Computed values

r2SCAN on r2SCAN+rVV10 geometries predicts that a free-standing (101) film of 6 cation layers cut from tetragonal (P42/nmc) ZrO2 (indexed on a 3.6 × 3.6 × 5.2 Å cell, with 2 H2O taken up on each face, doped with 2 La for Zr and 1 O vacancy per 45 Å² cell, dopants in the second cation layer) (remark: not checked against measurements; includes a lasting rearrangement of the host) has an energy to incorporate lanthanum from hexagonal La2O3 while expelling monoclinic ZrO2 of -0.117 eV per La.